First-principles data

Crystal  Space group  Theory  Result
rhombohedral Mg5Li3GeSb3  R3m  DFT (r2SCAN)  volumetric mass density 3.41 g/cm³; decomposition energy (negative if stable) 15 meV/atom; cohesive energy 2.67 eV atom⁻¹
A-site-ordered perovskite Cr4Cu3YO12  -  r²SCAN+U  bulk modulus B 235 GPa